First-principles data

Crystal  Symmetry  System  Method  Remark  Result
BaSr3F8  C2/m  Sc at the Sr position (site 1 of 2), with 11.1% scandium  DFT-PBEsol  doubtful: the moment doesn't fit the electron count, so bands are partly filled on this k-mesh  net spin magnetic moment per cell 0.889 μ_B; largest on-site spin moment 0.584 μ_B
ScZnInO4  R3m  neutral Cu at an interstitial site, 28-atom supercell  DFT-PBE  doubtful  net spin magnetic moment per cell 0.105 μ_B; largest on-site spin moment 0.020 μ_B
alpha-quartz silicon(IV) oxide  -  H at the O position, 1 in every 18 substituted  optB86b-vdW  -  net spin magnetic moment per cell 1 μ_B; largest on-site spin moment 0.273 μ_B
sodium lanthanum oxide (NaLaO2)  I4_1/amd  Mg at the Na position, 1 in every 8 substituted  B3LYP  doubtful  net spin magnetic moment per cell 0.500 μ_B; largest on-site spin moment 0.071 μ_B
Si5GeN8  Pm  C at the N position (site 8 of 8), with 12.5% carbon  DFT-PBE  -  net spin magnetic moment per cell 1 μ_B; largest on-site spin moment 0.377 μ_B
ScAl5N6  R3  S at the N position (site 4 of 4), 1 in every 12 substituted  PW91  doubtful: the moment doesn't fit the electron count, so bands are partly filled on this k-mesh  net spin magnetic moment per cell 0.844 μ_B; largest on-site spin moment 0.175 μ_B
KLiMnO2  C2/m  neutral O vacancy (5-fold site), 30-atom cell  DFT (r2SCAN)  doubtful  net spin magnetic moment per cell 30 μ_B
Y2TaNbO7N  P1  middle pair  DFT-PBEsol  -  net spin magnetic moment per cell 2 μ_B; largest on-site spin moment 1.132 μ_B; energy change ΔE on forming the pair from isolated defects -0.175 eV
Sr2ZrTiO6  I4/m  N at the O position (4-fold site), with 16.7% nitrogen  TPSS  -  net spin magnetic moment per cell 1 μ_B; largest on-site spin moment 0.582 μ_B
gamma-dinickel orthosilicate  -  Bi at the Si position, 1 in every 4 substituted  DFT-PBEsol  doubtful: the moment doesn't fit the electron count, so bands are partly filled on this k-mesh  net spin magnetic moment per cell 15.52 μ_B; largest on-site spin moment 1.517 μ_B
GaAl4As3Sb2  Cm  Sn substituting for Al (site 4 of 4), 1 in 12  DFT-PBEsol  doubtful  net spin magnetic moment per cell 0.000 μ_B; largest on-site spin moment 0.000 μ_B
hafnium titanate (HfTiO4)  I-4m2  F at the O position (next to 1 Hf and 2 Ti), 1 in every 20 substituted  DFT (LDA)  doubtful  net spin magnetic moment per cell 0.073 μ_B; largest on-site spin moment 0.019 μ_B
4H-carborundum  -  neutral missing C atom (site 2 of 2), 72-atom supercell  DFT-PBEsol  doubtful: the moment doesn't fit the electron count, so bands are partly filled on this k-mesh  net spin magnetic moment per cell 1.268 μ_B; largest on-site spin moment 0.191 μ_B
SiH  P-3m1  Sb substituting for Si, 1 in 18  r2SCAN+D3(BJ)  doubtful  net spin magnetic moment per cell 0.499 μ_B; largest on-site spin moment 0.022 μ_B
Be2ZnCdO4  Pm  neutral missing Be atom (site 1 of 2), 32-atom supercell  DFT-PBEsol  -  net spin magnetic moment per cell 2 μ_B; largest on-site spin moment 0.434 μ_B
lithium orthogermanate (Li4GeO4)  Cmcm  neutral missing Li atom (site 1 of 2), 36-atom supercell  DFT-PBE  doubtful  net spin magnetic moment per cell 0.034 μ_B; largest on-site spin moment 0.076 μ_B
Mo4SSe7  P3m1  P substituting for Se (site 3 of 7), 1 in 21  PBE+D3(BJ)  doubtful  net spin magnetic moment per cell 0.114 μ_B; largest on-site spin moment 0.019 μ_B
Li5NCl2  R-3m  C substituting for N, 1 in 4  DFT-PBEsol  doubtful  net spin magnetic moment per cell 1 μ_B
HfTiS4  P-3m1  As at the S position (next to 3 Ti), 1 in every 16 substituted  PBE+D3(BJ)  doubtful  net spin magnetic moment per cell 0.253 μ_B; largest on-site spin moment 0.052 μ_B
Cu2ZnGeSe4  I-4  Mn substituting for Cu (site 1 of 2), 10% Mn  DFT (LDA)  doubtful: the moment doesn't fit the electron count, so bands are partly filled on this k-mesh  net spin magnetic moment per cell 4.104 μ_B; largest on-site spin moment 3.475 μ_B
W3MoS4Se4  P3m1  Bi substituting for S (site 3 of 4), 1 in 12  PBE+D3(BJ)  doubtful  net spin magnetic moment per cell 0.495 μ_B; largest on-site spin moment 0.075 μ_B
boron nitride (BN)  -  C at the N position in a sheet, with 25% carbon  DFT-PBEsol  -  net spin magnetic moment per cell 1 μ_B; largest on-site spin moment 0.452 μ_B
Si3H  -  neutral Si vacancy (site 2 of 3) in a sheet, 32-atom cell  vdW-DF2  doubtful  net spin magnetic moment per cell 0.143 μ_B; largest on-site spin moment 0.025 μ_B
KAuS  Cmcm  Bi at the S position, 1 in every 8 substituted  DFT (r2SCAN)  -  net spin magnetic moment per cell 1 μ_B; largest on-site spin moment 0.203 μ_B
CdHg3I8  P-42m  neutral missing I atom (next to 1 Cd and 1 Hg), 24-atom supercell  PBE+D3(BJ)  -  net spin magnetic moment per cell 1 μ_B; largest on-site spin moment 0.269 μ_B
GeSi2N4  Pm  neutral N vacancy (site 2 of 8), 28-atom cell  DFT-PBEsol  doubtful: the moment doesn't fit the electron count, so bands are partly filled on this k-mesh  net spin magnetic moment per cell 0.874 μ_B; largest on-site spin moment 0.155 μ_B
antimony sulfide bromide (SbSBr)  Pnma  neutral S on the Br site, 24-atom supercell  PBE+D3(BJ)  -  net spin magnetic moment per cell 0.999 μ_B; largest on-site spin moment 0.220 μ_B
AlAs  I-4m2  neutral Al vacancy, under -1% of biaxial strain in the (001) plane, 32-atom cell  DFT-PBEsol  doubtful  net spin magnetic moment per cell 0.480 μ_B; largest on-site spin moment 0.033 μ_B
MgZn2O3  P3m1  Ni at the Zn position (site 1 of 4), 1 in every 12 substituted  BLYP  -  net spin magnetic moment per cell 2.044 μ_B; largest on-site spin moment 1.570 μ_B
barium calcium tungsten oxide (Ba2CaWO6)  I4/m  neutral missing O atom (4-fold site), 30-atom supercell  DFT (LDA)  doubtful  net spin magnetic moment per cell 0.153 μ_B; largest on-site spin moment 0.018 μ_B
MnAl2O4  I41/amd  Pb substituting for Al, 1 in 8  DFT (LDA)  doubtful  net spin magnetic moment per cell 0.109 μ_B; largest on-site spin moment 4.277 μ_B
N-phase sodium metaniobate  -  F at the O position, 1 in every 18 substituted  DFT-PBE  doubtful  net spin magnetic moment per cell 0.247 μ_B; largest on-site spin moment 0.045 μ_B